Calculated properties

HgTe (F-43m), +2% uniaxial strain along [111] by DFT (r2SCAN) -> unit-cell parameter a 6.599 Å, D_calc 7.589 g/cm³, average distance from each atom to its closest neighbor 2.855 Å, shortest Hg–neighbor distance in the first coordination shell 2.855 Å, maximum first-shell bond length around mercury 2.865 Å, average strain perpendicular to the loading direction -0.560 %; vs expt.: unstrained HgTe (zincblende, F-43m): a = 6.453 Å (300 K), density 8.08 g/cm³
LiNbCu4 (F-43m) by PET-OMat-S (machine-learned potential) -> volume per atom 13.4 Å^3/atom
Hg3Zn3Se3STe2 (Cm) by DFT (r2SCAN) -> average bond length from Se to its 4 closest atoms 2.615 Å, average bond length from S to its 4 closest atoms 2.483 Å
Y6SbAs3Se2 (C2) by PET-OMAD-S (machine-learned potential) -> enthalpy of formation -1.66 eV/atom